First-principles data

1. KAlGe3O8 in #8: r²SCAN electron effective mass along b 0.31 m_0, effective mass of electrons at an angle of 12° to the crystallographic a axis 0.40 m_0, electron effective mass along a direction 12° from the reciprocal axis c* 0.44 m_0
2. sodium promethium erbium sulfide Na4Pm3ErS8 in #166: r²SCAN me* (∥ ab) 0.58 m_0, effective mass of electrons along the crystallographic c axis 0.86 m_0
3. Cs2SnI4 in I4/mmm: r2SCAN+rVV10 me* (∥ ab) 0.14 m_0, effective mass of electrons along the crystallographic c axis 11 m_0
4. HfZr3O8 in I-42m: r²SCAN me* (∥ ab) 0.71 m_0, effective mass of electrons along the crystallographic c axis 2.4 m_0